Calculated properties

* D019 Ti3Al, Cd substitutional on Ti (Cd_{Ti}), substitution level 1/18: MACE-MPA-0 (machine-learned potential) substitution energy 0.72 eV
* Hf2MoC2N (Imm2, No. 44): TM volume 11.4 Å³/atom
* L21 TiCu2Al, Zn substitutional on Al (Zn_{Al}), substitution level 1/8: DFT-HSE06 substitution energy 0.46 eV
* Cd4ZnSeTe4 (Cm, No. 8): DFT (LDA) m_h* (harmonic average over directions) 0.110 m_e
* CoAuSn4, (10-10) surface slab, approximately 8 Å thick, {211} in cubic notation, with bismuth replacing the outermost tin: DFT-HSE06 computed band gap 0.00 eV
* Zr4SnPN2 (P-6m2, No. 187): DFT-PBEsol minimum optical phonon frequency ω_min at the Γ point (imaginary modes negative) 81.27 cm-1
* InGa4AsSb4 (Cm, No. 8): DFT-PBEsol modulus of rigidity (Hill average) 29.42 GPa, Young's modulus E in the Hill approximation 74.19 GPa, Hill-averaged Poisson ratio 0.261, Vickers hardness H_V from an empirical formula 4.443 GPa, v_L (polycrystal) 4.031 km/s, polycrystalline shear wave velocity 2.294 km/s
* CaMg4Ir (Pmma, No. 51), neutral Ir vacancy defect (Vac_{Ir}), 24-atom supercell: DFT-r2SCAN electronic DOS in a window of about ±0.4 eV centered on the Fermi energy 0.511 states/eV per atom
* NbPd3Zn2(110) (P4/mmm, No. 123), 6.0 Å thick: DFT-r2SCAN mean nearest-neighbour (NN) spacing 2.618 Å, slab thickness d between the centres of the outermost atoms 4.237 Å, shortest nearest-neighbor distance 2.584 Å
* La3Pd2Ag(11-20) (R-3c, No. 167), 7.7 Å thick: vdW-DF2 (remark: doubtful: it includes the strain energy of another functional's geometry) γ_surf 0.68 J m-2
* SrAu2ZnGa (I-4m2): DFT-PBEsol electronic DOS in a window of about ±0.4 eV centered on the Fermi energy 0.461 states/eV per atom
* Cu2InGa5P4S4 (I-42m): DFT-r2SCAN conduction-band effective mass 0.15 m_e